HSE06 gives interstitial H in α-Al2O3 (R-3c) (charge 0, spin 1/2, about S6 symmetry, nucleus: Al with 6 O at 1.85 to 1.97 Å, 3.66 Å from the atom with the most spin, mean of 6 alike) (remark: this charge is never the stable one; the isotropic part lacks core polarization) an isotropic ²⁷Al hyperfine coupling a of 4.83 MHz and an axial ²⁷Al hyperfine coupling b (A∥ = a + 2b) of 0.67 MHz.
HSE06 predicts that P on N's site in wurtzite AlN (P63mc) (charge +1, spin 1/2, about C3v symmetry, nucleus: Al with 4 N at 1.88 to 1.90 Å, 3.63 Å from the atom with the most spin, mean of 6 alike) (remark: the isotropic part lacks core polarization) has an isotropic ²⁷Al hyperfine coupling a of -1.89 MHz and an axial ²⁷Al hyperfine coupling b (A∥ = a + 2b) of 0.30 MHz.